Computed values

| Formula | Symmetry | System | Functional | Remark | Result |
|---|---|---|---|---|---|
| W atom dissolved interstitially in amorphous Zr2Al2O7 | - | q = +1 e, Fermi level in mid-gap, arithmetic mean over the global-minimum sites of the cells | PBEsol on r2SCAN geometries | not checked against measurements; a learned potential made the glass | E_sol (ref. bulk W) 3.21 eV; insertion energy relative to an isolated W atom -5.94 eV |
| PtAl2 | Fm-3m | I trapped at a vacancy of Pt, I next to 8 Al, including the vacancy's formation, I taken from I2 gas, removed Pt referred to the pure element | r2SCAN+rVV10 on rescaled r2SCAN geometries | not checked against measurements | energy of solution ΔE_sol (ZPE not included) 3.21 eV; solution energy including r2SCAN zero-point energy 3.23 eV |
| V2N | P-31m, No. 162 | chromium substituting for vanadium (Cr(V)), chemical potentials bounded by the elemental phases or spontaneous vacancy formation, competing compounds not considered | PBEsol on r2SCAN geometries | not checked against measurements | dissolution energy of Cr from bulk Cr (V-rich) 0.91 eV; dissolution energy of Cr from bulk Cr (N-rich) -0.78 eV |
| Ni3Si | Pm-3m, No. 221 | iodine trapped by the silicon vacancy, I neighboring 12 Ni, incl. Si vacancy formation, μ_I from HI with H2 as product, μ_Si from pure Si | r2SCAN | not checked against measurements | energy of solution ΔE_sol (ZPE not included) 4.72 eV; dissolution energy including zero-point vibrational energy 4.74 eV |
| MoN | Pnma, No. 62 | interstitial boron atom (B(i)), most stable configuration, B chemical potential from B2H6 (reactant) and H2 (product) | r2SCAN+rVV10 on rescaled r2SCAN geometries | not checked against measurements; the defect's cell may have distorted, which slightly raises its energy | energy of solution ΔE_sol (ZPE not included) 3.52 eV; solution energy including r2SCAN zero-point energy 3.22 eV |
| Ti2N | P42/mnm, No. 136 | rhenium substituting for titanium (Re(Ti)), chemical potentials bounded by the elemental phases or spontaneous vacancy formation, competing compounds not considered | RPBE on r2SCAN geometries | not checked against measurements | dissolution energy of Re from bulk Re (Ti-rich) 1.75 eV; dissolution energy of Re from bulk Re (N-rich) -0.03 eV |
| CoSi2 | Fm-3m, No. 225 | calcium substituting for silicon (Ca(Si)), chemical potentials bounded by the elemental phases or spontaneous vacancy formation, competing compounds not considered | optB86b-vdW on r2SCAN geometries | not checked against measurements | dissolution energy of Ca from bulk Ca (Co-rich) 1.87 eV; dissolution energy of Ca from bulk Ca (Si-rich) 2.54 eV |
| normal-density amorphous SiO2 generated by bond switching | - | one Xe atom, energetically preferred site in one glass model, centered 3.22 Å from the nearest atom of the unperturbed network, closest approach Xe–O at 3.30 Å | r2SCAN+rVV10 | not checked against measurements; the glass is a bond-switching model | E(host + dissolved gas) − E(host) − E(free gas) -0.25 eV; zero-point correction to the dissolution energy 0.01 eV |
| NbN | P-6m2, No. 187 | gallium substituting for nitrogen (Ga(N)), chemical potentials bounded by the elemental phases or spontaneous vacancy formation, competing compounds not considered | r2SCAN | not checked against measurements | dissolution energy of Ga from bulk Ga (Nb-rich) 5.28 eV; dissolution energy of Ga from bulk Ga (N-rich) 7.93 eV |
| Ru atom dissolved interstitially in amorphous As2Se3 | - | q = +4 e, Fermi level in mid-gap, arithmetic mean over the global-minimum sites of the cells | r2SCAN+rVV10 on r2SCAN geometries | not checked against measurements; a learned potential made the glass; the guest binds to a flaw of the glass in some cells | E_sol (ref. bulk Ru) 2.72 eV; insertion energy relative to an isolated Ru atom -3.95 eV |
| Nb | Im-3m | Cl trapped at a vacancy, Cl next to 5 Nb, including the vacancy's formation, Cl taken from Cl2 gas | RPBE on rescaled r2SCAN geometries | not checked against measurements | energy of solution ΔE_sol (ZPE not included) 1.42 eV; solution energy including r2SCAN zero-point energy 1.43 eV |
| NiSi2 | Fm-3m, No. 225 | interstitial gallium atom (Ga(i)) | PBEsol on r2SCAN geometries | not checked against measurements; it pushes an atom of Si off its site | dissolution energy of Ga, referenced to bulk Ga 3.67 eV |
| IrAl | Pm-3m, No. 221 | interstitial bromine atom (Br(i)), most stable position, Br coordination: 2 Al + 4 Ir, Br precursor: HBr, by-product: H2 | r2SCAN | not checked against measurements; the real crystal is probably full of vacancies, unlike this ideal one; the small cell strains the interstitial, raising its energy | energy of solution ΔE_sol (ZPE not included) 11.66 eV; dissolution energy including zero-point vibrational energy 11.68 eV |
| an extra Nb atom in amorphous Ta75Si25 | - | relaxed from the largest voids, mean over sites | PBEsol on r2SCAN geometries | not checked against measurements; a learned potential made the glass | E_sol (ref. bulk Nb) 1.25 eV |
| Ti5Si3 | P63/mcm, No. 193 | interstitial fluorine atom (F(i)), lowest-energy site, F coordinated by 6 Ti, relative to gas-phase F2 | r2SCAN+rVV10 on rescaled r2SCAN geometries | not checked against measurements | energy of solution ΔE_sol (ZPE not included) -4.37 eV; solution energy including r2SCAN zero-point energy -4.36 eV |
| an extra Sb atom in amorphous Cu50Ta50 | - | relaxed from the largest voids, mean over sites | PBEsol on r2SCAN geometries | not checked against measurements; a learned potential made the glass | E_sol (ref. bulk Sb) 0.59 eV; insertion energy at the transition state of the easiest hop, with respect to bulk Sb 1.71 eV |
| TiSi2 | Cmcm, No. 63 | hafnium substituting for silicon (Hf(Si)), most stable of the symmetry-inequivalent sites, chemical-potential limits from the pure elements or the onset of spontaneous vacancies, other compounds neglected | r2SCAN | not checked against measurements | dissolution energy of Hf from bulk Hf (Ti-rich) 0.26 eV; dissolution energy of Hf from bulk Hf (Si-rich) 0.96 eV |
| AuAl2 | Fm-3m | Ru on Al's site, rich limits set by the pure elements or spontaneous vacancies, ignoring other compounds | RPBE on r2SCAN geometries | not checked against measurements | dissolution energy of Ru from bulk Ru (Au-rich) 1.38 eV; dissolution energy of Ru from bulk Ru (Al-rich) 2.00 eV |
| Bi atom dissolved interstitially in amorphous Ta2N | - | largest-void insertion with ionic relaxation, mean of the per-site values | RPBE on r2SCAN geometries | not checked against measurements; a learned potential made the glass; an estimate, as the glass settled further at some sites | E_sol (ref. bulk Bi) 1.39 eV |
| RuTi | Pm-3m, No. 221 | carbon trapped by the ruthenium vacancy, C uptake from CH4 with H2 evolution, at a site bordered by 1 Ru and 4 Ti, counting the cost of creating the vacancy by moving one Ru to its elemental phase | RPBE on rescaled r2SCAN geometries | not checked against measurements | energy of solution ΔE_sol (ZPE not included) 4.34 eV; solution energy including r2SCAN zero-point energy 3.80 eV |
| NbAl3 | I4/mmm, No. 139 | zinc substituting for aluminum (Zn(Al)), most stable of the symmetry-inequivalent sites, chemical-potential limits from the pure elements or the onset of spontaneous vacancies, other compounds neglected | PBEsol on r2SCAN geometries | not checked against measurements | dissolution energy of Zn from bulk Zn (Nb-rich) -0.22 eV; dissolution energy of Zn from bulk Zn (Al-rich) 0.34 eV |
| Ti2AlN | P63/mmc, No. 194 | gold substituting for titanium (Au(Ti)) | PBEsol on r2SCAN geometries | not checked against measurements | heat of solution of gold (references: bulk Au and bulk Ti) 2.92 eV |
| Cu | Fm-3m, No. 225 | interstitial bromine atom (Br(i)), most stable configuration, Br chemical potential from HBr (reactant) and H2 (product) | PBEsol on rescaled r2SCAN geometries | not checked against measurements; the small cell strains the interstitial, raising its energy | energy of solution ΔE_sol (ZPE not included) 5.90 eV; solution energy including r2SCAN zero-point energy 5.91 eV |
| Co atom dissolved interstitially in amorphous La2Hf2O7 | - | q = -1 e, Fermi level in mid-gap, arithmetic mean over the global-minimum sites of the cells | r2SCAN | not checked against measurements; a learned potential made the glass | E_sol (ref. bulk Co) 3.56 eV; insertion energy relative to an isolated Co atom -1.06 eV |
| Ru2Al3 | I4/mmm, No. 139 | zinc substituting for ruthenium (Zn(Ru)), chemical potentials bounded by the elemental phases or spontaneous vacancy formation, competing compounds not considered | optB86b-vdW on r2SCAN geometries | not checked against measurements | dissolution energy of Zn from bulk Zn (Ru-rich) 1.56 eV; dissolution energy of Zn from bulk Zn (Al-rich) -0.11 eV |
| MoP | P-6m2, No. 187 | osmium substituting for molybdenum (Os(Mo)), chemical potentials bounded by the elemental phases or spontaneous vacancy formation, competing compounds not considered | RPBE on r2SCAN geometries | not checked against measurements | dissolution energy of Os from bulk Os (Mo-rich) 1.49 eV; dissolution energy of Os from bulk Os (P-rich) 0.23 eV |
| ZrC | Fm-3m, No. 225 | nickel substituting for carbon (Ni(C)), chemical potentials bounded by the elemental phases or spontaneous vacancy formation, competing compounds not considered | r2SCAN | not checked against measurements | dissolution energy of Ni from bulk Ni (Zr-rich) 2.07 eV; dissolution energy of Ni from bulk Ni (C-rich) 3.22 eV |
| Ta2AlC | P63/mmc, No. 194 | tin substituting for aluminum (Sn(Al)) | r2SCAN | not checked against measurements | heat of solution of tin (references: bulk Sn and bulk Al) 0.65 eV |
| TiSi | Pnma, No. 62 | hafnium substituting for silicon (Hf(Si)), chemical potentials bounded by the elemental phases or spontaneous vacancy formation, competing compounds not considered | RPBE on r2SCAN geometries | not checked against measurements | dissolution energy of Hf from bulk Hf (Ti-rich) 2.17 eV; dissolution energy of Hf from bulk Hf (Si-rich) 3.65 eV |
| Ni2Si | Pnma, No. 62 | interstitial cadmium atom (Cd(i)) | optB86b-vdW on r2SCAN geometries | not checked against measurements; the whole cell distorts, so it may depend on the cell's size; it pushes an atom of Ni off its site | dissolution energy of Cd, referenced to bulk Cd 4.96 eV |
| one Ti atom inserted into a silicon-rich a-SiN:H network containing 13% hydrogen | - | q = +3 e, Fermi level in mid-gap, arithmetic mean over the global-minimum sites of the cells | HSE06 on r2SCAN geometries | not checked against measurements; the glass is a bond-switching model; the guest binds to a flaw of the glass in some cells | insertion energy relative to an isolated Ti atom -1.01 eV |
| Mo2C | Pbcn, No. 60 | calcium substituting for molybdenum (Ca(Mo)), chemical potentials bounded by the elemental phases or spontaneous vacancy formation, competing compounds not considered | RPBE on r2SCAN geometries | not checked against measurements | dissolution energy of Ca from bulk Ca (Mo-rich) 1.90 eV; dissolution energy of Ca from bulk Ca (C-rich) 1.63 eV |